Computed values

CaLa4Mg5 (P4/mmm); r2SCAN; ΔHf -0.12 eV atom⁻¹